{"formula": "gas-phase dissociative ionization e⁻ + Ir(OMe)2 → Ir(OMe) + OCH3⁺ (rearranged) + 2 e⁻", "xc": "r2SCAN-D4//ωB97X-D3(BJ)", "remark": "not checked against measurements; a ground state's spin is unsure", "thermochemical onset at 0 K [eV]": 11.05}
{"formula": "gas-phase dissociative ionization e⁻ + Ti(OMe)4(OH2) → Ti(OMe)3(OH2) + OCH3⁺ (rearranged) + 2 e⁻", "xc": "r2SCAN-D4//ωB97X-D3(BJ)", "remark": "not checked against measurements", "thermochemical onset at 0 K [eV]": 11.50}
{"formula": "electron-impact dissociative attachment of FeF(CO)₄ gas forming Fe(CO)₄ and F⁻", "xc": "r2SCAN-D4//ωB97X-D3(BJ)", "remark": "not checked against measurements; a ground state's spin is unsure", "thermochemical onset at 0 K [eV]": 0.47}
{"formula": "the gas-phase dissociative ionization e⁻ + Rh(N2) → Rh + N2⁺ + 2 e⁻", "xc": "r2SCAN-D4//ωB97X-D3(BJ)", "remark": "not checked against measurements; a ground state's spin is unsure; an atom's spin-orbit lowering may be too small", "thermochemical onset at 0 K [eV]": 16.59}